First-principles data

## monoclinic HfO2 (P21/c), Nb on Hf's site next to a vacancy of O, on the O site with 3 Hf neighbours at a mean 2.08 Å, net spin 1 μB at charge -2 and 2 μB at charge -3, in a metastable form at charge -2
r2SCAN meta-GGA results
remark: the spin is unsure; such barriers missed their lab check, and real ones can be far lower
ΔEb for electron capture, q = -2 (classical, from potential energy curves along the configuration coordinate): 0.12 eV

## alpha-quartz SiO2 (P3221), C on O's site next to interstitial H, net spin 1 μB at charge 0 and 0 μB at charge -1
r2SCAN meta-GGA results
remark: such barriers missed their lab check, and real ones can be far lower
ΔEb for electron capture, q = 0 (classical, from potential energy curves along the configuration coordinate): 0.31 eV
nonradiative electron capture barrier in the Marcus approximation, charge state 0 before capture: 0.28 eV
Marcus barrier for hole capture in charge state -1: 2.19 eV

## β-silicon nitride, point defect Pd_{Si}, net spin 1 μB at charge -3 and 0 μB at charge -4
r2SCAN meta-GGA results
remark: an unsure charge correction; such barriers missed their lab check, and real ones can be far lower
ΔEb for electron capture, q = -3 (classical, from potential energy curves along the configuration coordinate): 0.01 eV
nonradiative electron capture barrier in the Marcus approximation, charge state -3 before capture: 0.01 eV
Marcus barrier for hole capture in charge state -4: 1.96 eV

## gallium nitride, point defect Fe_{Ga}, net spin 5 μB at charge 0 and 4 μB at charge -1
HSE06 hybrid DFT results
remark: this level is far from its measurements; such barriers missed their lab check, and real ones can be far lower
ΔEb for electron capture, q = 0 (classical, from potential energy curves along the configuration coordinate): 0.00 eV
nonradiative electron capture barrier in the Marcus approximation, charge state 0 before capture: 0.00 eV
classical hole-capture energy barrier from the crossing of the configuration-coordinate curves, initial charge -1: 2.19 eV
Marcus barrier for hole capture in charge state -1: 2.20 eV

## 4H-SiC (P63mc), interstitial N, net spin 1 μB at charge +2 and 0 μB at charge +1
r2SCAN meta-GGA results
remark: one charge would lose its carrier to a band; such barriers missed their lab check, and real ones can be far lower
classical hole-capture energy barrier from the crossing of the configuration-coordinate curves, initial charge +1: 0.20 eV
Marcus barrier for hole capture in charge state +1: 0.20 eV

## diamond cubic Si (Fd-3m), interstitial Cu, net spin 0 μB at charge +1 and 1 μB at charge 0
r2SCAN meta-GGA results
remark: depends on the cell's size; such barriers missed their lab check, and real ones can be far lower
ΔEb for electron capture, q = +1 (classical, from potential energy curves along the configuration coordinate): 0.55 eV
nonradiative electron capture barrier in the Marcus approximation, charge state +1 before capture: 0.38 eV

## alpha-alumina (R-3c), point defect Rh_{Al}, net spin 2 μB at charge +2 and 1 μB at charge +1
r2SCAN meta-GGA results
remark: such barriers missed their lab check, and real ones can be far lower
classical hole-capture energy barrier from the crossing of the configuration-coordinate curves, initial charge +1: 0.18 eV

## IGZO (P2/m), point defect W_{In}, with its cations ordered, on the In site with 6 O neighbours at a mean 2.19 Å, net spin 1 μB at charge +2 and 2 μB at charge +1
DD-r2SCAN results
remark: such barriers missed their lab check, and real ones can be far lower
ΔEb for electron capture, q = +2 (classical, from potential energy curves along the configuration coordinate): 0.00 eV
nonradiative electron capture barrier in the Marcus approximation, charge state +2 before capture: 0.00 eV
Marcus barrier for hole capture in charge state +1: 1.03 eV